DFT results

We ran harmonic transition-state theory on rev-vdW-DF2 on the dissociation of adsorbed Al(CH$_3$O)(CH$_3$)$_2$ into adsorbed Al(CH$_3$O)(CH$_3$) and CH$_3$ on the Al-terminated Al$_3$Ta(110) surface (remark: this method missed its lab check on barriers; only an estimate, as no saddle converged) and found that its log10(k$_1$/s⁻¹), forward step, T = 200 °C is 12.0, its log10(k$_1$/s⁻¹), forward step, T = 300 °C is 12.2, its log10(k$_1$/s⁻¹), forward step, T = 400 °C is 12.4, its log10(k$_{rev}$/s⁻¹) at 300 °C, per site at unit coverages is 12.7 and its common logarithm of the reaction probability per molecule striking the surface from the gas at 300 °C is 0.0.

We ran DFT-HSE06 on Si vacancy in freestanding monolayer MoSi$_2$N$_4$ (remark: such values missed their lab check) and found that its acceptor ionization energy (-1/0) is 0.34 eV, its (-1/0) level's depth below the conduction band minimum is 1.94 eV and its (0/-1) charge transition level relative to the vacuum level is -5.45 eV.

When gaseous BF2(NH3) (name: amminedifluoroboron) is calculated with binary-encounter-Bethe (BEB) theory on Hartree-Fock orbitals with an ωB97M-V threshold (remark: not checked against measurements), the electron-impact total ionization cross section (TICS) at 50 eV is 5.60 Å², the electron-impact total ionization cross section (TICS) at 70 eV is 6.35 Å², the electron-impact total ionization cross section (TICS) at 100 eV is 6.57 Å², the electron-impact total ionization cross section (TICS) at 200 eV is 5.73 Å², the electron-impact total ionization cross section (TICS) at 500 eV is 3.64 Å² and the electron-impact total ionization cross section (TICS) at 1000 eV is 2.28 Å².

When substitutional gallium adjacent to an interstitial iron atom in silicon-I (charge +1, spin 2, about Cs symmetry, nucleus: Ga with 4 Si at 2.34 to 2.49 Å and 1 Fe at 2.43 Å, part of the defect, 2.43 Å from the atom with the most spin) is calculated with DFT-HSE06 (remark: the isotropic part lacks core polarization), the A$_{iso}$(⁶⁹Ga) is -14.9 MHz and the anisotropic part (A∥ − a$_{iso}$)/2 of the ⁶⁹Ga hyperfine interaction is -5.21 MHz.

We ran ωB97X-D3(BJ) on the gas-phase reaction Si(CH3)3(OCH3) + C6H5OH → Si(CH3)3(OC6H5) + CH3OH (second reactant: a molecular model of a phenolic hydroxyl; surface modeled: an oxidised carbon mask, or a resist) and found that its length of the first reactant's silicon–oxygen bond undergoing reaction is 1.66 Å, its Si–O Mayer bond order in the first reactant (reacting bond) is 1.12, its Hirshfeld charge of Si in the first reactant is 0.43 e, its d(H–O) of the reacting bond in the second reactant is 0.96 Å and its Mayer's bond order for the reacting hydrogen-oxygen bond in the second-listed reactant is 0.96.

We ran CCSD(T)//ωB97X-D3(BJ) on electron ionization of gaseous CH$_2$FCF$_2$ with neutral loss of CF$_2$ to leave CH$_2$F⁺ and 2 free electrons (parent molecule: 1,1,2-trifluoroethyl radical) (remark: not checked against measurements) and found that its thermochemical threshold at 0 K is 11.33 eV.

We ran PBEsol on HSE06 geometries on N on O's site next to interstitial H in alpha-Al2O3 (space group R-3c) (charge -1, spin 1/2, about C1 symmetry, nucleus: O with 4 Al at 1.83 to 2.00 Å and 1 H at 2.02 Å, 2.02 Å from the atom with the most spin) (remark: this charge is never the stable one) and found that its isotropic ¹⁷O hyperfine constant A$_{iso}$ is -38.3 MHz, its electron–nuclear dipolar coupling constant T for ¹⁷O (A∥ = A$_{iso}$ + 2T) is -10.1 MHz, its e²qQ/h for ¹⁷O is 1.74 MHz and its spin-up minus spin-down electron count in the atom's Voronoi cell is 0.059 electrons.

We ran DFT (LDA) on polar orthorhombic (Pca21) HfO2 with La on 6.25% of the cation sites and compensating vacancies on 1.56% of the O sites ((001) film at -2% biaxial strain, one quasi-random Hf30La2O63 cell) (remark: not checked against measurements) and found that its a-axis lattice constant is 5.107 Å, its b-axis lattice parameter is 4.903 Å and its cell parameter c is 5.117 Å.